First-principles data

Crystal; Symmetry; Functional; Result
Sr2FeRuO6; C2/m, monoclinic; r²SCAN+U; "minimum Ru–O interatomic distance 1.95 angstrom; minimum Fe–O interatomic distance 2.00 angstrom; minimum Sr–O interatomic distance 2.55 angstrom"
KCdClF2; P4/mmm; r2SCAN; "minimum Cd–F interatomic distance 2.21 angstrom; minimum Cd–Cl interatomic distance 2.60 angstrom; minimum K–Cl interatomic distance 3.12 angstrom"
Ta3Be2B4; C2/m, monoclinic; r2SCAN; "nearest-neighbour spacing d(B–B) 1.77 angstrom; minimum Be–B interatomic distance 1.87 angstrom; minimum Ta–B interatomic distance 2.41 angstrom"
strontium hexaboride (SrB6); Pm-3m, cubic; r2SCAN; "nearest-neighbour spacing d(B–B) 1.70 angstrom; minimum Sr–B interatomic distance 3.08 angstrom"
C5H8O3S2; P21/c, monoclinic; r²SCAN+rVV10; "minimum H–O interatomic distance 1.02 angstrom; minimum C–H interatomic distance 1.09 angstrom; minimum C–O interatomic distance 1.23 angstrom; minimum C–S interatomic distance 1.64 angstrom"
C4H20B20Te4; P-1, triclinic; r²SCAN+rVV10; "minimum H–B interatomic distance 1.18 angstrom; nearest-neighbour spacing d(C–C) 1.69 angstrom; minimum C–Te interatomic distance 2.17 angstrom"
Sr2Pt3AgAl4; P-4m2; r2SCAN; "minimum Pt–Al interatomic distance 2.52 angstrom; minimum Ag–Al interatomic distance 2.57 angstrom; minimum Sr–Pt interatomic distance 3.37 angstrom"
BaAuIn2Ga; I4mm, tetragonal; r2SCAN; "minimum Au–Ga interatomic distance 2.58 angstrom; minimum Au–In interatomic distance 2.84 angstrom; minimum Ba–Ga interatomic distance 3.54 angstrom"
CaAl2Se2S2; Cccm, orthorhombic; r2SCAN; "minimum Al–S interatomic distance 2.25 angstrom; minimum Al–Se interatomic distance 2.40 angstrom; minimum Ca–S interatomic distance 3.11 angstrom"
PtAuCl4; P-1, triclinic; r²SCAN+rVV10; "minimum Pt–Cl interatomic distance 2.30 angstrom; minimum Au–Cl interatomic distance 2.45 angstrom"
CaMg9Rh2; I41/amd; r2SCAN; "minimum Mg–Rh interatomic distance 2.75 angstrom; nearest-neighbour spacing d(Mg–Mg) 2.84 angstrom; minimum Ca–Mg interatomic distance 3.63 angstrom"
NaFeTi3O8; Cm, monoclinic; r²SCAN+U; "minimum Ti–O interatomic distance 1.79 angstrom; minimum Fe–O interatomic distance 1.90 angstrom; minimum Na–O interatomic distance 2.43 angstrom"
Na3Eu3GaSb4; P63mc; r²SCAN+rVV10; "minimum Ga–Sb interatomic distance 2.67 angstrom; minimum Na–Sb interatomic distance 3.02 angstrom; minimum Eu–Sb interatomic distance 3.32 angstrom"
WPt6Ag; P4/mmm, tetragonal; r2SCAN; "nearest-neighbour spacing d(Pt–Pt) 2.73 angstrom; minimum W–Pt interatomic distance 2.73 angstrom; minimum Pt–Ag interatomic distance 2.81 angstrom"
Pt2NiSi; Fmmm; r2SCAN; "minimum Ni–Si interatomic distance 2.31 angstrom; minimum Pt–Si interatomic distance 2.45 angstrom"
Mn3F8; Cc, monoclinic; r²SCAN+U+rVV10; minimum Mn–F interatomic distance 1.82 angstrom
K3InF7; Cm; r2SCAN; "nearest-neighbour spacing d(F–F) 1.92 angstrom; minimum In–F interatomic distance 2.05 angstrom; minimum K–F interatomic distance 2.59 angstrom"
C20H10Cl6O2; P-1, triclinic; r²SCAN+rVV10; "minimum C–H interatomic distance 1.08 angstrom; minimum C–O interatomic distance 1.21 angstrom; nearest-neighbour spacing d(C–C) 1.36 angstrom; minimum C–Cl interatomic distance 1.69 angstrom"
TiNb2C2; C2/c, monoclinic; r2SCAN; "minimum Ti–C interatomic distance 2.11 angstrom; minimum Nb–C interatomic distance 2.13 angstrom"
V9Mo; C2/m, monoclinic; r2SCAN; "nearest-neighbour spacing d(V–V) 2.56 angstrom; minimum V–Mo interatomic distance 2.58 angstrom"
KPb2YI8; P2/m; r²SCAN+rVV10; "minimum Y–I interatomic distance 3.02 angstrom; minimum Pb–I interatomic distance 3.14 angstrom; minimum K–I interatomic distance 3.38 angstrom"
Ta3Rh; P4/mmm; r2SCAN; "minimum Ta–Rh interatomic distance 2.78 angstrom; nearest-neighbour spacing d(Ta–Ta) 2.82 angstrom"
Y3CoAl3Ge2; P-62m; r2SCAN; "minimum Co–Al interatomic distance 2.60 angstrom; minimum Al–Ge interatomic distance 2.76 angstrom; minimum Y–Co interatomic distance 2.78 angstrom"
Ba2Cu3; R-3m, rhombohedral; r2SCAN; "nearest-neighbour spacing d(Cu–Cu) 2.57 angstrom; minimum Ba–Cu interatomic distance 3.28 angstrom"
Ca3Mg2Ag6; Im-3m; r2SCAN; "minimum Mg–Ag interatomic distance 2.77 angstrom; minimum Ca–Ag interatomic distance 3.19 angstrom"
La2Cu(SeO3)4; P21/c; r²SCAN+U; "minimum Se–O interatomic distance 1.68 angstrom; minimum Cu–O interatomic distance 1.92 angstrom; minimum La–O interatomic distance 2.49 angstrom"
K2MnH5; P4/mmm, tetragonal; r2SCAN; "minimum Mn–H interatomic distance 1.69 angstrom; minimum K–H interatomic distance 2.84 angstrom"
NaW2O2Cl6; Imm2; r²SCAN+U+rVV10; "minimum W–O interatomic distance 1.88 angstrom; minimum W–Cl interatomic distance 2.35 angstrom; minimum Na–Cl interatomic distance 2.98 angstrom"
Y4Te3S; R-3m; r²SCAN+rVV10; "minimum Y–S interatomic distance 2.77 angstrom; minimum Y–Te interatomic distance 3.01 angstrom"
Mg4Pd2AgAu; R-3m, rhombohedral; r2SCAN; "minimum Mg–Au interatomic distance 2.76 angstrom; minimum Mg–Pd interatomic distance 2.77 angstrom; minimum Mg–Ag interatomic distance 2.80 angstrom"
YSc3Fe; Pm-3m, cubic; r2SCAN; "minimum Sc–Fe interatomic distance 2.47 angstrom; minimum Y–Sc interatomic distance 3.49 angstrom"
CrRh6In5; Cmmm, orthorhombic; r2SCAN; "minimum Rh–In interatomic distance 2.70 angstrom; minimum Cr–Rh interatomic distance 2.74 angstrom"